Simulation summary

Q: What does r²SCAN+rVV10 give for TaP(001) on trigonal SiO2(01-11)?
A: The shortest interatomic distance across the interface is 2.20 angstrom and the potential step due to the interface dipole is 0.801 eV.

Q: What does r²SCAN+rVV10 give for I4/mmm Mn2Au(103) on Cmmm Ta5B6(010)?
A: The shortest interatomic distance across the interface is 1.97 angstrom.

Q: What does r²SCAN+rVV10 give for δ-NbN(100) on MgSb2O6(001), lattice match 2?
A: The shortest interatomic distance across the interface is 1.79 angstrom and the potential step due to the interface dipole is -2.03 eV.

Q: What does r²SCAN+rVV10 give for Fm-3m Cu(111) on P42/n Ag4SiO4(101)?
A: The shortest interatomic distance across the interface is 1.96 angstrom and the potential step due to the interface dipole is -0.145 eV.